Crystal & System & Functional & Remark & Reaction energy of the ligand's uptake [eV] \\
\hline
sixfold-coordinated site on the α-AlF3 (01-12) surface & reaction Al(acac)* + F* + Hacac(g) → Al(acac)2* + HF(g) at a top Al atom (originally bonded to 6 F), cell area 1.92 nm² & rev-vdW-DF2//r2SCAN+rVV10 & not checked against measurements; a state may be metastable & 0.11 \\
amorphous ZrF4 & reaction Zr* + F* + SiH4(g) → ZrH* + SiH3F(g) at a top Zr atom (originally bonded to 6 F), 1.39 nm² cell & RPBE//r2SCAN+rVV10 & not checked against measurements; one site of one small amorphous model & 0.70 \\
fluorinated (-111) facet of m-ZrO2 carrying 18.0 F per square nanometre & reaction Zr(tfac)2* + F* + Htfac(g) → Zr(tfac)3* + HF(g) (tfac = trifluoroacetylacetonate) at a top Zr atom (originally bonded to 6 F; already out on the surface, 6.4 Å from its lattice site), rebuilt surface structure, A_cell = 1.33 nm² & rev-vdW-DF2//r2SCAN+rVV10 & not checked against measurements; crowded by its periodic images; includes a rearrangement of the surface; the surface has many rebuilt forms, and lower ones may exist; the surface is metastable, as it has a lower form & 0.33 \\
5-coordinated surface site of CrF3 (01-12) & reaction Cr(acac)2* + F* + Sn(acac)2(g) → Cr(acac)3* + SnF(acac)(g) at a top Cr atom (originally bonded to 5 F), cell area 1.27 nm² & HSE06-D3(BJ)//r2SCAN+rVV10 & not checked against measurements; a state may be metastable; crowded by its periodic images & 1.51 \\
six-coordinated surface site of GaF3(01-12) & reaction GaBr2* + F* + HBr(g) → GaBr3* + HF(g) at a top Ga atom (originally bonded to 6 F), cell area 2.01 nm² & RPBE//r2SCAN+rVV10 & not checked against measurements; a state may be metastable & 0.63 \\
fluorinated α-Al2O3(0001), with 10.2 F per nm² & reaction Al(dmae)* + F* + Hdmae(g) → Al(dmae)2* + HF(g) (dmae = 2-dimethylaminoethoxide) at a top Al atom (originally bonded to 3 F and 3 O), in a rebuilt form of the surface, 1.37 nm² cell & HSE06-D3(BJ)//r2SCAN+rVV10 & not checked against measurements; the surface has many rebuilt forms, and lower ones may exist & -0.54 \\
six-coordinated surface site of ScF3(100) & reaction Sc* + F* + CH3OH(g) → Sc(OCH3)* + HF(g) at a top Sc atom (originally bonded to 6 F), cell area 1.62 nm² & RPBE//r2SCAN+rVV10 & not checked against measurements & 0.66 \\
amorphous HfOF2 & reaction Hf(acac)3* + F* + Hacac(g) → Hf(acac)4* + HF(g) at a top Hf atom (originally bonded to 6 F), 1.39 nm² cell & RPBE//r2SCAN+rVV10 & not checked against measurements; a state may be metastable; crowded by its periodic images; one site of one small amorphous model & 2.52 \\
fluorinated anatase TiO2(101), with 10.3 F per nm² & reaction Ti* + F* + HCOOH(g) → Ti(HCOO)* + HF(g) at a top Ti atom (originally bonded to 4 O and 2 F), 1.16 nm² cell & r2SCAN+rVV10 & not checked against measurements & 0.45 \\
(100) surface of HfF4 & reaction Hf(tfac)2* + F* + Htfac(g) → Hf(tfac)3* + HF(g) (tfac = trifluoroacetylacetonate) at a top Hf atom (originally bonded to 6 F), cell area 1.52 nm² & HSE06-D3(BJ)//r2SCAN+rVV10 & not checked against measurements; a state may be metastable; crowded by its periodic images & 0.24 \\